First-principles data

Q: What does PBEsol give for randomly distributed substitutional Al on La sites in cubic LaAl2 in Fd-3m (18% of La sites, equivalent to 5.9 per 100 total lattice sites)?
A: The typical La–La nearest-neighbor distance is 3.48 Å, the typical distance d(La–Al) to the closest Al atom is 3.23 Å and the typical Al–Al nearest-neighbor distance is 2.79 Å.